LAK on r2SCAN geometries gives an In atom (bonded to 5 O; 3.98 Å from the defect) (the higher in coupling of 2 such) at an O vacancy (charge 0; the missing O was bonded to 2 In and 1 Ga; nearest metals In at 1.6 Å, In at 1.8 Å, Ga at 2.8 Å, In at 3.2 Å and In at 3.9 Å) in amorphous phase of In-Ga-Zn-O with 4:1:1 cation stoichiometry (remark: such values missed their lab check, which had only other elements; a learned potential made the glass; includes a lasting rearrangement of the glass) a quadrupole coupling C_Q of ¹¹⁵In of 234 MHz.
HSE06 hybrid DFT predicts that Al on Hf's site in HfZrO4 [Pc] (polar orthorhombic phase, Hf and Zr in alternate (001) planes, charge +1, spin 1, about C1 symmetry, nucleus: O with 1 Al at 1.88 Å and 2 Zr at 2.06 to 2.22 Å, 2.61 Å from the atom with the most spin) (remark: a lower, rearranged state exists) has an isotropic ¹⁷O hyperfine coupling a of -5.59 MHz, an axial ¹⁷O hyperfine coupling b (A∥ = a + 2b) of -4.69 MHz, a net spin on the atom (in its Voronoi cell) of 0.058 electrons, a net s spin on the atom (in its PAW sphere) of 0.002 electrons and a net p spin on the atom (in its PAW sphere) of 0.052 electrons.